DFT results

compound	system	method	remark	log10 of the ratio of the uptake rate on W(110) to that on Si3N4 at 250 °C	log10 of the ratio of the uptake rate on W(110) to that on Si3N4 at 400 °C	log10 of the ratio of the uptake rate on W(110) to that on Si3N4 at 550 °C
bare W(110) vs. amorphous Si3N4, NH2 and NH densities 4.3 and 4.3 nm⁻²	initial uptake of WOCl4 with no inhibitor, at 10 Pa precursor	transition-state theory on rev-vdW-DF2//r2SCAN+rVV10 (no better than guessing on published processes)	this method missed its lab check on sticking probabilities; first steps on ideal surfaces, not a film's selectivity; one patch of a glass that a learned potential made; the slab has a lower form; this approach missed its lab check on selectivity; uptake on W(110) may be too high	0.0	0.1	0.3